PtRhAl4 (P4/mmm) (+3% uniaxial strain along [100]) was studied in RPBE, where its D(E) averaged from about 0.2 eV below to about 0.2 eV above E_F equals 0.417 states/eV per atom.
Within GGA-PBE, Fe (Fm3̄m, cubic) (remark: doubtful) is found to have a D(E) averaged from about 0.2 eV below to about 0.2 eV above E_F of 1.732 states/eV per atom, an average electron speed at the Fermi level of 3.575 10⁵ m/s, a G_Hill of 172.7 GPa, an E_Hill of 431.4 GPa, a single-crystal elastic constant C11 of 425.6 GPa and a single-crystal elastic constant C12 of 217.3 GPa. Experimentally, Fe (α, Im-3m) has a shear modulus of 80 GPa (298 K) and a Young's modulus of 210 GPa (293 K).
Within r²SCAN, GeSb2Te4 (R-3m) (+1% biaxial strain in the (0001) plane, other dimensions held) (remark: doubtful) is found to have a D(E) averaged from about 0.2 eV below to about 0.2 eV above E_F of 0.318 states/eV per atom.
Within optB86b-vdW, Sn₂AuLi (P3̄m1, trigonal) is found to have a D(E) averaged from about 0.2 eV below to about 0.2 eV above E_F of 0.357 states/eV per atom and an average electron speed at the Fermi level of 9.527 10⁵ m/s.
Within GGA-PBEsol, ordered TiSi₀.₇₅Ge₀.₂₅ (P2/m, monoclinic) (under biaxial strain of +0.5% in the (001) plane) is found to have a D(E) averaged from about 0.2 eV below to about 0.2 eV above E_F of 0.541 states/eV per atom.
Within r²SCAN+rVV10, Al₄Ni₃Pt (Pm, monoclinic) is found to have a D(E) averaged from about 0.2 eV below to about 0.2 eV above E_F of 0.335 states/eV per atom.
Within LDA, In₃Co₄Au (P6̄m2, hexagonal) is found to have a D(E) averaged from about 0.2 eV below to about 0.2 eV above E_F of 1.143 states/eV per atom, a DOS spin polarization near E_F of -65.95 % and a largest local magnetic moment (spin contribution) of 1.775 μ_B.
ordered Ga₂S₁.₅Te₁.₅ (C2/m, monoclinic) was studied in GGA-PBE, where its D(E) averaged from about 0.2 eV below to about 0.2 eV above E_F equals 0.253 states/eV per atom.